Calculated properties

| Compound | Case | Functional | Remark | Shortest distance from the molecule's Ru to an inhibitor's N [Å] | Height of the precursor Ru atom above the topmost heavy atom of the undisturbed layer [Å] | Total Bader charge of the adsorbed molecule [e] |
|---|---|---|---|---|---|---|
| bare Cu(111) | RuO4 adsorbed on a full inhibitor layer of 1,2,4-triazole (bound by triazole → C2H2N3* + ½ H2; 5.4 per nm²), 1.48 nm² cell | r2SCAN+rVV10 | it binds more strongly between the inhibitors | 2.89 | 2.5 | -0.07 |